First-principles data

When the Lomer edge dislocation in AlSb (space group F-43m) (Burgers vector 1/2⟨110⟩, line along ⟨110⟩, glide plane (001), core structure: 5/7 ring, dipole array with cores 22 Å apart) is calculated with r²SCAN (remark: not checked against measurements; the crystal between the cell's cores is strongly sheared), the shortest Al–Sb bond in the Al dislocation core is 2.59 Å, the maximum Al–Sb bond length at the Al core is 2.91 Å and the d_Al-Al (Al core) is 2.57 Å.